surface step CoH(PF3)4* + H* → Co(PF3)4* + H2* on the Co/Si-terminated (110) face of CoSi2 by harmonic transition-state theory on rev-vdW-DF2 (remark: this method missed its lab check on barriers) -> log10 of the forward rate constant in s⁻¹ (200 °C, per site at unit coverages) 7.1, log10 of the forward rate constant in s⁻¹ (300 °C, per site at unit coverages) 8.3, log10 of the forward rate constant in s⁻¹ (400 °C, per site at unit coverages) 9.2, log10 of the backward rate constant in s⁻¹ (300 °C, per site at unit coverages) 12.2
RhF6* decomposition to RhF5* + F* over Al/Rh-terminated RhAl(110) with 15.8 atoms/nm² of predeposited rhodium, in-plane cell area 1.01 nm² by harmonic transition-state theory on r2SCAN+rVV10//rev-vdW-DF2 (remark: the same calculation in rev-vdW-DF2 missed its lab check on clean surfaces' barriers; the surface itself rearranges; may include the slab's own magnetism; the program warned about an electronic state; may be too fast, as any rise to the separated fragments isn't counted) -> log10 of the forward rate constant in s⁻¹ (200 °C) 9.9, log10 of the forward rate constant in s⁻¹ (300 °C) 10.4, log10 of the forward rate constant in s⁻¹ (400 °C) 10.7
CHCHCCHCHCHC* dissociation into CCHCHCHC* and C2H2* on Rh(100) by harmonic transition-state theory on RPBE//rev-vdW-DF2 -> log10 of the forward rate constant in s⁻¹ (200 °C) 1.6, log10 of the forward rate constant in s⁻¹ (300 °C) 3.7, log10 of the forward rate constant in s⁻¹ (400 °C) 5.1, log10 of the backward rate constant in s⁻¹ (300 °C, per site at unit coverages) 0.5
Co(CO)(a) → Co(a) + CO(a) on the (0001) face of cobalt by harmonic transition-state theory on optB88-vdW//rev-vdW-DF2 (remark: the same calculation in rev-vdW-DF2 missed its lab check on barriers; a ligand is bound by another atom than usual) -> log10 of the forward rate constant in s⁻¹ (200 °C) 12.1, log10 of the forward rate constant in s⁻¹ (300 °C) 12.2, log10 of the forward rate constant in s⁻¹ (400 °C) 12.3
reaction Hf(N(CH3)2)2Cp(NH)* → Hf(N(CH3)2)2CpN* + H* on Hf/N-terminated HfN(100) by harmonic transition-state theory on RPBE//rev-vdW-DF2 -> log10 of the forward rate constant in s⁻¹ (200 °C) -7.1, log10 of the forward rate constant in s⁻¹ (300 °C) -3.6, log10 of the forward rate constant in s⁻¹ (400 °C) -1.0, log10 of the backward rate constant in s⁻¹ (300 °C, per site at unit coverages) -3.3
reaction Ni(CH3CH(CH3)NC(CH3)NC(CH3)CH3)(iPr-amd)* → Ni(iPr-amd)* + CH3CH(CH3)NC(CH3)NC(CH3)CH3* on Al-terminated NiAl(100), iPr-amd: N,N'-diisopropylacetamidinate by harmonic transition-state theory on r2SCAN+rVV10//rev-vdW-DF2 (remark: the same calculation in rev-vdW-DF2 missed its lab check on barriers; only an estimate, as no saddle converged) -> log10 of the forward rate constant in s⁻¹ (200 °C) 5.1, log10 of the forward rate constant in s⁻¹ (300 °C) 6.4, log10 of the forward rate constant in s⁻¹ (400 °C) 7.4, log10 of the backward rate constant in s⁻¹ (300 °C, per site at unit coverages) -6.3
decomposition of surface-bound H2 to 2 surface-bound hydrogen atoms on Ir(211) already carrying 9.1 O per nm², in-plane cell area 1.09 nm² by harmonic transition-state theory on optB88-vdW//rev-vdW-DF2 (remark: the same calculation in rev-vdW-DF2 missed its lab check on clean surfaces' barriers; a pose with a barely broken bond is lower; an adsorbed state may be short-lived; the layer has a lower arrangement that the search missed; the search may have missed a lower arrangement of the layer; the saddle is mainly another motion than the bond's breaking) -> log10 of the forward rate constant in s⁻¹ (200 °C) 10.0, log10 of the forward rate constant in s⁻¹ (300 °C) 10.3, log10 of the forward rate constant in s⁻¹ (400 °C) 10.5
CH3C(C)CH* → CH2C(C)CH* + H* on Al/Cu-terminated θ-CuAl2(101) by harmonic transition-state theory on rev-vdW-DF2 (remark: this method missed its lab check on barriers) -> log10 of the forward rate constant in s⁻¹ (200 °C) -0.9, log10 of the forward rate constant in s⁻¹ (300 °C) 1.5, log10 of the forward rate constant in s⁻¹ (400 °C) 3.2, log10 of the backward rate constant in s⁻¹ (300 °C, per site at unit coverages) 5.1
the reaction Ta(cyclo[CCHCHCHCH])(Cp)* → Ta(Cp)* + cyclo[CCHCHCHCH]* on N-terminated ε-TaN(10-11) by harmonic transition-state theory on r2SCAN+rVV10//rev-vdW-DF2 (remark: the same calculation in rev-vdW-DF2 missed its lab check on barriers; an adsorbate's ring lies on the surface, and has nearly left its metal; a much lower path may exist) -> log10 of the forward rate constant in s⁻¹ (200 °C) -5.8, log10 of the forward rate constant in s⁻¹ (300 °C) -2.3, log10 of the forward rate constant in s⁻¹ (400 °C) 0.1
the reaction HCOOH* → HCO* + OH* on Ru(0001) precovered with 1.9 chd per nm², 1.59 nm² cell, chd: 1,3-cyclohexadiene by harmonic transition-state theory on optB88-vdW//rev-vdW-DF2 (remark: the same calculation in rev-vdW-DF2 missed its lab check on clean surfaces' barriers) -> log10 of the forward rate constant in s⁻¹ (200 °C) 9.7, log10 of the forward rate constant in s⁻¹ (300 °C) 10.2, log10 of the forward rate constant in s⁻¹ (400 °C) 10.5
Mo(cyclo-CCHCHCHCH)(CO)2(NO)* → Mo(CO)2(NO)* + cyclo-CCHCHCHCH* on Mo(110) by harmonic transition-state theory on optB88-vdW//rev-vdW-DF2 (remark: the same calculation in rev-vdW-DF2 missed its lab check on barriers; a ligand is bound by another atom than usual; an adsorbate's ring lies on the surface, and has nearly left its metal; the barrier may be far too high, as the path may not begin at the reactant's lowest pose) -> log10 of the forward rate constant in s⁻¹ (200 °C) -0.3, log10 of the forward rate constant in s⁻¹ (300 °C) 2.0, log10 of the forward rate constant in s⁻¹ (400 °C) 3.7
the reaction SiH2I2* → SiHI2* + H* on Si-terminated NbSi2(10-12) by harmonic transition-state theory on RPBE//rev-vdW-DF2 (remark: an adsorbate has partly split; the barrier may be far too high, as the top wasn't joined to the reactant; it probably has a faster way to split; no saddle, as the path falls straight to the products; further bonds break past the saddle) -> log10 of the forward rate constant in s⁻¹ (200 °C) 10.1, log10 of the forward rate constant in s⁻¹ (300 °C) 10.6, log10 of the forward rate constant in s⁻¹ (400 °C) 10.9